β-silicon nitride (P6_3/m, hexagonal), Mg_Si–Si_N pair, N site with 3 Si ligands, mean bond length 1.73 Å, net spin moment 1 μB when the charge is +2 and 0 μB when it is +1, metastable geometry at charge +2; r2SCAN meta-GGA; generalized coordinate change ΔQ, charge states +2/+1 1.72 amu^½ Å; maximum atomic displacement between charge states +2 and +1 0.23 Å
Si0.5Ge0.5(100) passivated with OH on the Si end and H on the Ge end of every dimer, switching sides from one dimer to the next in the row, C atom (in C5H13AlO; bonded to 3 H and Al; one of 2 alike) of reacted AlMe2(OiPr) (turned into C5H14AlO2 (with OH from the slab, on Si)), adsorbate coverage of 0.82 per nm²; PBEsol ΔSCF on r²SCAN+rVV10 geometries (remark: not checked against measurements; one random arrangement of the alloy; other products may be lower); C 1s XPS chemical shift vs. gas-phase DMAI (its C bonded to 3 H and Al) -1.77 eV
zinc-blende gallium phosphide (F-43m, cubic), Cd_Ga–O_P pair, charge -1, spin 1/2, about C3v symmetry, nucleus: Cd with 1 O at 2.43 Å and 3 P at 2.52 Å, part of the defect, 3.49 Å from the atom with the most spin; PBEsol on HSE06 geometries (remark: this charge is never the stable one; probably depends on the cell's size); Voronoi spin population of the atom 0.049 electrons
fluorinated monoclinic HfO2(-111), with 18.3 F per nm², surface Hf atom (bonded to 3 O and 4 F, and to F of the adsorbate; 2.2 Å below the adsorbate-free surface's top heavy atom) beside intact adsorbed hexafluorobutadiene, coverage 0.76 per nm²; HSE06 ΔSCF on r²SCAN+rVV10 geometries (remark: its lab check passed, but had no case like this; the surface is metastable, as it has a lower form; its calibration, in a metal, may not carry over; less sure, as electrons probably drifted into a level that the hole pulls down; less sure for a transition metal in a compound); binding energy Eb of the hafnium 4f7/2 level with respect to the vacuum level of the surface without adsorbates (calibrated to one measured line) 25.00 eV
a 6-atom Mg cluster on α-cristobalite SiO2(101) with 2.4 OSiMe3 and 2.4 OH per nm², lowest form found, unreacted with the surface; HSE06+D3(BJ)//r²SCAN+rVV10 (remark: the same calculation in r2SCAN+rVV10 missed its lab check; an atom lies within the surface; may include a change of the surface itself; includes the cost of raising sunken adatoms to the surface; rests on an intact structure that is metastable against reacting with the surface); island binding energy per atom with respect to well-separated adatoms (> 0 if bound) 0.13 eV
molybdenum (Im-3m, cubic), randomly distributed substitutional Zn on Mo sites, 12.0 defects per 100 lattice sites; DFT (PBEsol); typical Zn–Zn nearest-neighbor distance 2.90 Å; typical shortest Zn–Mo distance for each Zn atom 2.70 Å; typical Mo–Mo nearest-neighbor distance 2.65 Å
a-GaZnO (Ga:Zn = 1:5), Zn atom (bonded to 4 O; 3.63 Å from the defect) at an O vacancy (charge +2; the missing O was bonded to 1 Ga and 2 Zn; nearest metals Zn at 2.0 Å, Zn at 2.7 Å, Ga at 2.7 Å, Zn at 2.8 Å and Zn at 3.0 Å); LAK on r²SCAN geometries (remark: such values missed their lab check; a learned potential made the glass; includes a lasting rearrangement of the glass); ⁶⁷Zn quadrupole coupling C_Q (eQV_zz/h) 41.5 MHz
a-InGaO (In:Ga = 2:1), O atom (bonded to 1 In and 2 Ga; 3.55 Å from the defect) at interstitial H (charge -1; as a hydroxyl; nearest metals Ga at 2.4 Å, In at 2.5 Å, In at 2.6 Å, In at 2.6 Å and In at 2.9 Å); r2SCAN meta-GGA (remark: such values missed their lab check; a learned potential made the glass; it may ionize in a larger cell; metals trap two of the electrons, and in HSE06 such forms are almost never as stable as charge +1); ¹⁷O QCC (C_Q) 4.62 MHz; asymmetry ηQ of the quadrupole coupling tensor 0.62
bare Co(0001), surface Co atom (bonded to 9 Co, and to C of the adsorbate; 0.1 Å above the adsorbate-free surface's top heavy atom; one of 2 alike) beside the adsorbed product of the step OMe* → O* + CH3* (earlier: OMe is adsorbed alone), coverage 1.19 per nm²; RPBE ΔSCF on r²SCAN+rVV10 geometries (remark: its calibration, in a metal, may not carry over; the product may have lower forms; about the mean of a spin-split line); Co 2p3/2 BE (vs. EF, one-point calibration to experiment) 778.20 eV
P63mc phase of AlN incorporating 1.3×10²¹ C atoms per cm³ in place of 2.78% of its Al atoms, periodic array of neutral dopants, undoped r2SCAN lattice, site symmetry m, no SOC; r2SCAN meta-GGA (remark: not checked against measurements); calculated center of gravity of the minority-spin in-gap impurity band relative to the valence-band maximum 0.91 eV; calculated lower edge of the spin-down (minority) in-gap impurity band relative to EV 0.83 eV; calculated minority-spin in-gap impurity band maximum above the valence band edge 0.97 eV; percentage occupancy of the spin-down (minority) impurity band in the gap 100 %; fraction of the minority-spin in-gap impurity band localized on C 0.0 %; combined contribution of the sites adjacent to the C dopant to the spin-minority defect band in the gap 69 %
wurtzite AlN (P63mc), Fe on Al's site, net spin 5 μB at charge 0 and 4 μB at charge -1; r2SCAN meta-GGA; generalized coordinate change ΔQ, charge states 0/-1 0.75 amu^½ Å; maximum atomic displacement between charge states 0 and -1 0.09 Å
interstitially incorporated O close to where an amorphous Al2O3 film meets bixbyite-phase In2O3(001), 2.7 Å into the amorphous Al2O3 from interface 2, bonded to 1 Al + 1 In + 1 O at charge +2, bonded to 3 Al at charge -2, Fermi level at the VBM of bixbyite In2O3, against O2 molecules; HSE06 hybrid DFT (remark: one site in one model; the defect moves or rebonds away from this site; its depth differs with its charge; not checked against measurements); defect formation energy in charge state -1 3.69 eV
reaction Ru(acac)(CO)2* → Ru(CO)2* + acac* on Al/Ru-terminated RuAl(110), acac: acetylacetonate; harmonic transition-state theory on optB88-vdW//rev-vdW-DF2 (remark: the same calculation in rev-vdW-DF2 missed its lab check on barriers; DFT didn't follow the whole path); log10 of the forward rate constant in s⁻¹ at 200 °C 3.1; log10 of the forward rate constant in s⁻¹ at 300 °C 4.7; log10 of the forward rate constant in s⁻¹ at 400 °C 5.9; log10 of the reverse rate constant in s⁻¹ at 300 °C, per site at unit coverages 4.7
aqueous cleavage of the Si-O bond of Si(OH)3-OGe(OH)3 (a cluster model of SiGe's oxide) by HF with H3PO4, with 3 extra water molecules treated explicitly, 1 mol L⁻¹ preassembled etchant, via an associative pathway; ωB97M-V/SMD//B3LYP-D4 (remark: this method missed its lab check; the change with temperature is unreliable); free energy of activation ΔG_act (80 °C, max. rise from reactants or any prior minimum) 73.6 kJ mol⁻¹; log10 of the Eyring rate constant per bond (s⁻¹) at 80 °C and 1 M preassociated etchant 2.0; free energy of activation ΔG_act (160 °C, max. rise from reactants or any prior minimum) 94.5 kJ mol⁻¹; log10 of the Eyring rate constant per bond (s⁻¹) at 160 °C and 1 M preassociated etchant 1.6
reaction Ru(cymene)(chd)* → Ru(cyclo[CH2CHCHCHCHCH])(cymene)* + H* on Ru(10-15), chd: 1,3-cyclohexadiene, cymene: p-cymene; harmonic transition-state theory on optB88-vdW//rev-vdW-DF2 (remark: the same calculation in rev-vdW-DF2 missed its lab check on barriers; an adsorbate's ring lies on the surface, and has nearly left its metal); log10 of the forward rate constant in s⁻¹ at 200 °C 12.3; log10 of the forward rate constant in s⁻¹ at 300 °C 12.4; log10 of the forward rate constant in s⁻¹ at 400 °C 12.4; log10 of the reverse rate constant in s⁻¹ at 300 °C, per site at unit coverages 6.7
m-zirconia, Fe_Zr, q = -1, S = 5/2, without phonon–carrier scattering, n_def = 1×10²⁰ cm⁻³; HSE06 (partly with r²SCAN force constants) + T-matrix and Boltzmann transport (remark: the same calculation in r2SCAN missed its lab check on dopants that give free carriers; the defect's scattering is probably a little low; leaves out scattering by the defect's spin or reorientation; the host's anharmonic force constants fit less well than usual); average phonon-defect scattering rate at 1.5 THz 3.5 ns⁻¹; average phonon-defect scattering rate at 2 THz 17 ns⁻¹; average phonon-defect scattering rate at 3 THz 83 ns⁻¹; average phonon-defect scattering rate at 4 THz 60 ns⁻¹; average phonon-defect scattering rate at 6 THz 61 ns⁻¹; average phonon-defect scattering rate at 8 THz 77 ns⁻¹